Computed values

## surface-hydroxylated anatase TiO2(001) (4.7 OH_t/nm²), surface Ti atom (bonded to 5 O, and to N of the adsorbate; 1.4 Å below the adsorbate-free surface's top heavy atom) beside intact adsorbed HfCp(NMe2)3, coverage 0.78 × 10¹⁴ cm⁻²
r2SCAN on r2SCAN+rVV10 geometries results
remark: the real surface's full reconstruction is left out; at best metastable, as a reacted form is lower
ground-state partial charge on Ti from Bader analysis: 2.32 e

## bare (100) face of TiN, surface Ti atom (bonded to 5 N, and to N of the adsorbate; 0.1 Å below the adsorbate-free surface's top heavy atom; one of 2 alike) beside the adsorbed product of the step SiH2(NEt2)2 → SiH2(NEt2)* + NEt2*, coverage 0.86 × 10¹⁴ cm⁻²
r2SCAN on r2SCAN+rVV10 geometries results
remark: the program warned about the relaxation's electronic state; the product may have lower forms
ground-state partial charge on Ti from Bader analysis: 1.82 e
Bader charge on core-ionised Ti, counting the hole's positive charge: 1.44 e
range of initial-state Ti 2p3/2 core-level shifts among like atoms (max − min): 0.29 eV

## clean Ir(111) surface, Ti atom (in Cl3Ti; bonded to 3 Cl, and to 3 Ir of the surface) of the adsorbed product of the step TiCl4 → TiCl3* + Cl*, coverage 0.98 × 10¹⁴ cm⁻²
r2SCAN on r2SCAN+rVV10 geometries results
remark: the product may have lower forms
ground-state partial charge on Ti from Bader analysis: 1.77 e
Bader charge on core-ionised Ti, counting the hole's positive charge: 1.42 e
number of electrons gained by the adsorbate on core-hole formation from Bader analysis, which overestimates the charge transfer: 1.19

## Ru2Al3 (I4/mmm, no. 139), Ti diffusion by exchange with a vacancy, substitutional on the Al site, paired with V_Al
r²SCAN results
QTAIM (Bader) net atomic charge of Ti at the saddle point: 1.34 e
magnetic moment of Ti at the transition state: 0 μ_B
relaxation volume at the saddle point: -3.3 Å³
d_min(Ti-Ru) at the TS: 2.49 Å
d_min(Ti-Al) at the TS: 2.66 Å

## monoclinic ZrO2 (P21/c, no. 14), Ti-vacancy pair (Ti_Zr–Vac_O), charge +2, on the O site with 3 Zr at 2.05 to 2.16 Å, atom: Ti with 6 O at 1.89 to 2.27 Å, part of the defect
r²SCAN results
ground-state q_Bader(Ti): 2.27 e

## RuSi (Pm-3m), Ti on Ru's site
r²SCAN results
q_Bader(Ti): 1.17 e
local magnetic moment on Ti: 1.07 μ_B
defect relaxation volume: 3.8 Å³
minimum Ti-Si distance: 2.56 Å
minimum Ti-Ru distance: 2.94 Å

## OH-terminated amorphous Al2O3 (7.2 OH nm⁻²), Ti atom (bonded to 4 O, and to O of the surface) of intact adsorbed Ti(OiPr)4, coverage 0.45 × 10¹⁴ cm⁻²
r2SCAN on r2SCAN+rVV10 geometries results
remark: one small patch, and a learned potential made the glass; the surface is metastable, as it has a lower form; a bond of the surface opens
ground-state partial charge on Ti from Bader analysis: 2.26 e

## Ni3Si (Pm-3m, no. 221), Ti diffusing interstitially
r²SCAN results
Bader charge of Ti in the lowest-energy configuration: 1.47 e
μ(Ti) in the lowest-energy state: 0.02 μ_B
ΔV_rel (ground state): 24.7 Å³
shortest Ti-Ni distance in the lowest-energy state: 2.48 Å
shortest Ti-Si distance in the lowest-energy state: 2.64 Å

## OH-terminated amorphous Ta2O5 (4.7 OH nm⁻²), Ti atom (in Cl3Ti; bonded to 3 Cl, and to 3 O of the surface) of the adsorbed product of the step O-H* + TiCl4 → O-TiCl3* + HCl, coverage 0.79 × 10¹⁴ cm⁻²
r2SCAN on r2SCAN+rVV10 geometries results
remark: one small patch, and a learned potential made the glass; the surface is metastable, as it has a lower form; the product may have lower forms
ground-state partial charge on Ti from Bader analysis: 2.17 e

## clean Ta(110) surface, Ti atom (in C6H18N3Ti; bonded to 3 N, and to Ta of the surface) of the adsorbed product of the step Ti(NMe2)4 → Ti(NMe2)3* + NMe2*, coverage 0.81 × 10¹⁴ cm⁻²
r2SCAN on r2SCAN+rVV10 geometries results
remark: the product may have lower forms
ground-state partial charge on Ti from Bader analysis: 1.55 e
Bader charge on core-ionised Ti, counting the hole's positive charge: 1.12 e
number of electrons gained by the adsorbate on core-hole formation from Bader analysis, which overestimates the charge transfer: 1.24

## 4H-SiC (P63mc, no. 186), Ti-vacancy pair (Ti_Si–Vac_C), 4H polytype, charge +2, on the C site with 4 Si at 1.88 to 1.90 Å and the Si site with 4 C at 1.88 to 1.89 Å, atom: Ti with 3 C at 1.99 to 2.04 Å, part of the defect
r²SCAN results
remark: the vacancy's electrons may be shared out unevenly
ground-state q_Bader(Ti): 1.68 e

## ZrC (Fm-3m, no. 225), Ti interstitial defect
r²SCAN results
q_Bader(Ti): 1.27 e
local magnetic moment on Ti: 0 μ_B
defect relaxation volume: 21.1 Å³
minimum Ti-C distance: 2.01 Å
minimum Ti-Zr distance: 2.43 Å

## TiN(001)/a-HfO2/a-SiO2/TiN(001) with 1.7 nm⁻² of excess O, Ti atom (bonded to 6 N at 2.05 to 2.13 Å; 3.1 Å from the defect's centre; 2.1 Å into the electrode from the electrode's outer plane against the amorphous HfO2) at interstitial H (1.0 Å outside the electrode's outer plane against the amorphous HfO2) in a stack
r²SCAN results
remark: one small model of the interface; the stack has a lower, rebuilt form
Bader partial charge q of titanium (ground state): 1.85 e

## amorphous Al2O3 film with TiN(001) top and bottom electrodes, Ti atom (bonded to 6 N at 2.01 to 2.26 Å; bonded to the added N; in the electrode's outer plane) at N on O's site (2.1 Å into the amorphous Al2O3 from the electrode's outer plane) in a stack
r²SCAN results
remark: one small model of the interface; the stack has a lower, rebuilt form
Bader partial charge q of titanium (ground state): 1.95 e

## TiN(001)/a-SiO2/TiN(001) stack with 1.7 extra O atoms per nm², Ti atom (bonded to 4 N at 1.94 to 2.14 Å and 1 O at 2.23 Å; 2.8 Å from the defect's centre; in the electrode's outer plane) at Al on N's site (2.0 Å into the amorphous SiO2 from the electrode's outer plane) in a stack
r²SCAN results
remark: one small model of the interface; atoms move off their sites
Bader partial charge q of titanium (ground state): 1.73 e

## interstitial Ti in amorphous LaAlO3, charge state q = +4, arithmetic mean over cells
r²SCAN results
remark: a learned potential made the glass
atoms-in-molecules charge of Ti in the pre-migration state: 2.29 e
total spin moment at the initial state (IS) of the hop: 0.0 μ_B
nearest-neighbour distance of Ti in the initial state of migration: 1.81 Å
strain energy of the glass in the initial state of migration: 9.92 eV

## interstitial Ti in amorphous Si3N4, net charge 0, mean of per-cell minimum-energy sites
r²SCAN results
remark: a learned potential made the glass; the guest binds to a flaw of the glass in some cells
net atomic charge of Ti from Bader analysis: 1.66 e
total spin moment M_tot: 0.5 μ_B

## TiN(111)/o-Hf0.5Zr0.5O2/TiN(111) capacitor with 5.6 excess O atoms/nm², Ti atom (bonded to 2 N at 2.07 to 2.08 Å, 3 O at 2.11 to 2.58 Å and 1 Cl at 2.35 Å; bonded to the added Cl; in the electrode's outer plane that the polarization points towards) at Cl on N's site (0.9 Å into the electrode from the electrode's outer plane that the polarization points towards) in a stack
r²SCAN results
remark: one small model of the interface; the oxide has a head-to-head domain wall
Bader partial charge q of titanium (ground state): 1.45 e

## Ti2N (P42/mnm, no. 136), anti-rutile-type structure
r²SCAN results
q_Bader(Ti), 3-fold N-coordinated site: 1.01 e
q_Bader(N), 6-fold Ti-coordinated site: -2.02 e